Computed values

| Compound | Symmetry | System | Functional | Remark | Highest phonon wavenumber at q = 0 (without LO–TO splitting) [1/cm] |
|---|---|---|---|---|---|
| LiAu7O4 | C2/m | - | SevenNet-l3i5 (machine-learned potential) | without LO-TO splitting | 652 |
| BaPtSi3 | I4mm | -1.5% uniaxial strain along [001], other dimensions held | PET-MAD-S 1.6 (machine-learned potential) | without LO-TO splitting | 347 |